According to scalar-relativistic MP2, a two-atom system of uncharged Ag and I in free space (state: lowest found, energy reference: free atoms) (remark: not checked against measurements) has an interaction energy at a separation of 1 Å of 282.5 eV, an interaction energy at a separation of 1.1 Å of 178.1 eV, an interaction energy at a separation of 1.2 Å of 112.3 eV, an interaction energy at a separation of 1.3 Å of 71.04 eV, an interaction energy at a separation of 1.4 Å of 44.90 eV and an interaction energy at a separation of 1.5 Å of 28.10 eV.